{"formula": "beta-SiB3", "xc": "r2SCAN meta-GGA", "thermal expansion contribution to the band gap temperature coefficient at 300 K [meV/K]": 0.05, "lattice expansion contribution to the zero-point renormalization of the band gap [meV]": 32, "thermal expansion (TE) correction to the static-lattice bandgap at 300 K [meV]": 39}
{"formula": "HoSeF", "sg": "Pnma", "xc": "r2SCAN meta-GGA", "remark": "without LO-TO splitting", "highest Γ-point phonon frequency [cm-1]": 474}
{"formula": "Ti2Fe3Sb2", "sg": "R3m", "case": "at T = 300 K", "xc": "r2SCAN meta-GGA", "lattice thermal conductivity [W/(m·K)]": 10, "κ_lat without phonon-isotope scattering [W/(m·K)]": 10, "lattice thermal conductivity of a polycrystal with 100 nm grains [W/(m·K)]": 6.7, "lattice component of thermal diffusivity [mm²/s]": 4.1, "CV/V [MJ/(m³ K)]": 2.50, "mode-heat-capacity-weighted average anharmonic linewidth as a percentage of frequency": 0.48}
{"formula": "C2H6MnO6P2", "sg": "P-1", "xc": "HSE06 hybrid DFT", "ε∞": 2.67, "RI": 1.63, "linear birefringence": 0.059, "reflectance R (hν < Eg)": 0.058, "electronic contribution to the polarizability [Å³ per formula unit]": 13.7}
{"formula": "wurtzite LiI", "xc": "r2SCAN+rVV10", "high-frequency edge of the phonon DOS [cm-1]": 339, "highest Γ-point LO phonon wavenumber [cm-1]": 339, "mean vibrational frequency [cm-1]": 169, "θD (from mean phonon frequency) [K]": 324, "width of the widest forbidden frequency range between phonon bands [cm-1]": 179, "ZPE [meV/atom]": 31.4, "expt.": "LiI (Fm-3m): Debye temperature 176 K (from elastic constants)"}
{"formula": "CH6N2", "sg": "P2_1/c", "xc": "r2SCAN+rVV10", "mass-specific isochoric heat capacity at 298 K [J/(g K)]": 1.63}
{"formula": "AuPO4", "sg": "C2/c", "case": "at T = 300 K", "xc": "r2SCAN meta-GGA", "cubic anharmonic force as a percentage of the harmonic force at classical thermal displacements": 13, "4ph percentage of the scattering rate of heat-carrying modes": 21, "tunnelling contribution as a percentage of thermal conductivity": 2}
{"formula": "CaGe2", "sg": "P6_3mc", "xc": "HSE06+SOC", "thermopower S (undoped, a direction, 300 K) [uV/K]": -45, "thermopower S (undoped, a direction, 600 K) [uV/K]": -80, "thermopower S (undoped, a direction, 900 K) [uV/K]": -101, "Seebeck coefficient along c at zero doping and T = 300 K [uV/K]": -9, "Seebeck coefficient along c at zero doping and T = 600 K [uV/K]": -11, "Seebeck coefficient along c at zero doping and T = 900 K [uV/K]": -6}
{"formula": "Ho2Se3", "sg": "Fddd", "case": "at T = 600 K", "xc": "r2SCAN+rVV10", "lattice thermal conductivity [W/(m·K)]": 1.5, "κ_lat without phonon-isotope scattering [W/(m·K)]": 1.5, "lattice thermal conductivity of a polycrystal with 100 nm grains [W/(m·K)]": 1.0, "lattice component of thermal diffusivity [mm²/s]": 0.99, "CV/V [MJ/(m³ K)]": 1.47, "mode-heat-capacity-weighted average anharmonic linewidth as a percentage of frequency": 2.5}
{"formula": "NaCl-type SrSe", "xc": "r2SCAN+rVV10", "average on-site force constant of Sr [N/m]": 77, "average on-site force constant of Se [N/m]": 75}
{"formula": "Li3FeN2", "sg": "Ibam", "case": "at T = 600 K", "xc": "r2SCAN meta-GGA", "median heat-carrier speed in the most thermally conductive direction [km/s]": 5.3, "median τph (heat carriers, highest-κ direction) [ps]": 0.92}
{"formula": "Cd2BeO3", "sg": "Cmc2_1", "case": "at T = 600 K", "xc": "r2SCAN meta-GGA", "intragrain lattice thermal conductivity along a for a grain size of 100 nm [W/(m·K)]": 1.8, "lattice contribution to the thermal conductivity along b within one grain of size 100 nm [W/(m·K)]": 2.0, "grain-interior phonon thermal conductivity parallel to c at 100 nm grain size [W/(m·K)]": 2.6}